DFT (r2SCAN) predicts that S at the Σ5 (310)[001] symmetric tilt grain boundary in bcc W (most stable site, one solute atom per 0.79 nm²) has a nearest W neighbor distance of the S solute of 2.35 Å, an atoms-in-molecules (AIM) charge of the S solute atom of -1.43 e and a Voronoi polyhedral volume of the S solute atom of 12.2 Å³.